Simulation summary

According to r²SCAN, ZrO2 (polar orthorhombic, No. 29) doped with Nb on 6.25% of cation sites and N on 3.12% of anion sites (no applied stress, one quasirandom Zr30Nb2O62N2 supercell, single-domain homogeneous reversal, Pbcm-mediated, O crossing from one side of the cation planes to the other) (remark: not checked against measurements) has a polarisation switching barrier of 138.6 meV per formula unit, an energy of the polarization-reversed state with respect to the starting state, for a fixed dopant arrangement of 9.5 meV per formula unit and a half of the polarisation reversal 2P_s along the c-axis of 67.7 μC cm⁻². According to r²SCAN+rVV10, the etch step (*O)3SiCl + HF(g) + H2O(g) → (*O)2SiClF + *OH + H2O(g) (HF breaking the Si-O back bond, with H2O as the proton's relay) on α-cristobalite SiO2(101) with 4.9 Cl per nm² (1.63 nm² cell) (remark: this method missed its lab check on barriers; the product is barely a minimum) has an activation energy of the reverse reaction starting from the adsorbed products of 0.00 eV.